Calculated properties

ordered Ti3In0.5Ga0.5 [Pm-3] by DFT-PBEsol → shear modulus 62 GPa, elastic modulus (E) 159 GPa